DFT results

[optB88-vdW] BiGa2AlN4 [Fmm2] (remark: doubtful: it includes the strain energy of another functional's geometry): energy relative to the I-4 ordering = -6.173 meV per atom